rhombohedral AgCNO (R-3), neutral point defect C_N, 24-atom supercell, referenced to the pure elements by r2SCAN => defect formation energy 0.3 eV
monoclinic As2Ge3Sb (C2/m) by HSE06+D3 => computed band gap 0.6 eV
tetragonal CoMoPt14 (P4/mmm), neutral point defect V_Pt (site 4 of 5), calculated in a cell of 32 atoms by r2SCAN => mean outward shift of the defect site's first shell of neighbours -0.075 Å, largest shift of a host atom 0.089 Å
tetragonal CMgScZr2 (P4/mmm), point defect Mn_Mg, substitution level 1/8 by r²SCAN+rVV10 => density of states within about 0.4 eV of the Fermi level 0.595 states/eV per atom, spin polarisation near the Fermi level -3.03 %, net spin moment of the cell 3.727 μB, largest spin moment on one atom 4.427 μB
tetragonal Cu2F8Zr (I422), (101) slab, 14.1 Å thick film by PBEsol => largest spin moment on one atom 0.722 μB
PbTe3 (P4/nmm), Al substituting for Pb, 1 in 8 by PET-OMat-S (machine-learned potential) => substitution energy 0.1 eV
tetragonal AgAuMn (I4mm), (110) slab, 11.8 Å thick film by PBEsol => work function 4.7 eV
tetragonal C4NbZr4 (I4/m), (001) slab, 4.7 Å thick film by PBEsol => density of states within about 0.2 eV of the Fermi level 0.542 states/eV per atom
tetragonal CoFeNi3 (I4mm), (100) slab, 3.7 Å thick film by PBEsol => net moment 1.4 μB per atom
monoclinic GeO5Y2 (C2/c), point defect Zn_Ge, substitution level 1/4 by TM => net spin moment of the cell 2 μB, largest spin moment on one atom 0.509 μB
In2GaAlN4 (Amm2), neutral Al vacancy, 32-atom cell by revPBE0 (remark: doubtful: the cell, or its vacuum, may be too small for this result) => computed widest gap near the Fermi level 0.886 eV, computed gap between filled and empty levels 0.886 eV, net spin moment of the cell 1 μB, largest spin moment on one atom 0.373 μB
monoclinic HgK2Te2 (C2/m), (010) slab, 10.6 Å thick film by HSE06 => mean distance to the nearest neighbour 2.982 Å, distance between the film's outermost nuclei 7.255 Å, shortest distance between two atoms 2.609 Å